Task: estimate the r2SCAN+rVV10 result for the reaction Si-C + H2S → Si-SH + H-C of one molecule with one Si-C bond in hydrogenated amorphous SiC with 42 atomic percent hydrogen (simulated as Si40C44H60) (at one 1.9 Å bond picked for a low transition state, with the attacked Si bonded to 4 C, and the leaving C to 4 Si at angles of 84°, 104° and 136° to the bond, in the product) (remark: the glass is a bond-switching model).
Answer: distance from the attacked Si to the leaving C 3.06 Å, distance from the attacked Si to the molecule's S 2.20 Å, distance from the molecule's S to the transferred H 2.34 Å and distance from the leaving C to the transferred H 1.09 Å

Q: What does r2SCAN+rVV10 give for the reaction Si-C + CH3OH → Si-OCH3 + H-C of one molecule with one Si-C bond in amorphous Si-O-C network in which 9% of the atoms are C and none are H (model stoichiometry Si42C10O64) (at one 1.97 Å bond picked for a low product, with the attacked Si bonded to 3 O and 1 C, and the leaving C to 4 Si at angles of 100°, 110° and 111° to the bond, in the product) (remark: the glass is a bond-switching model)?
A: The distance from the attacked Si to the leaving C is 4.49 Å, the distance from the attacked Si to the molecule's O is 1.61 Å, the distance from the molecule's O to the transferred H is 5.81 Å and the distance from the leaving C to the transferred H is 1.10 Å.

Task: estimate the r2SCAN+rVV10 result for the reaction Si-C + CH3OH → Si-OCH3 + H-C of one molecule with one Si-C bond in SiBCN (amorphous, 8 at% H, model formula Si28B24N54C8H10) (pre-reaction complex at one representative 1.9 Å Si–C bond, attacked Si coordinated by 2 N and 2 C, leaving C by 2 B and 2 Si at 95°, 115° and 130° to that bond) (remark: the glass is a bond-switching model; other bonds change too).
Answer: distance from the attacked Si to the leaving C 1.90 Å, distance from the attacked Si to the molecule's O 5.28 Å, distance from the molecule's O to the transferred H 1.01 Å and distance from the leaving C to the transferred H 4.53 Å